Calculated properties

Crystal  Case  Functional  Shortest Ta bond length at the most stable site at the domain wall [Å]  net Bader charge of Ta at its preferred position at the wall [e]  Shortest bond length of Ta in the energetically favored domain [Å]  Q_B(Ta), lower-energy domain [e]
Ta substituting for Hf at the 180° domain wall on (100) in ferroelectric orthorhombic (Pca2_1) HfO₂  reversed tetragonal distortion with in-register polar layers, q = +1, site (0, 0, 0) of the nonpolar parent cell, 51 Å² of wall per defect  r2SCAN+rVV10  1.90  3.04  1.92  3.04